{"formula": "Ti4N", "sg": "Pm-3m", "xc": "r²SCAN", "volume [Å³/atom]": 14.4}
{"formula": "MgMo2Pt3", "sg": "P4/mmm", "xc": "SevenNet-l3i5 (machine-learned potential)", "volume [Å³/atom]": 15.9}
{"formula": "In2AlGa3Sb6", "sg": "P1", "xc": "SOGGA11", "volume [Å³/atom]": 31.1}
{"formula": "half-Heusler LiCdSb", "xc": "PET-MAD-S 1.6 (machine-learned potential)", "volume [Å³/atom]": 24.8}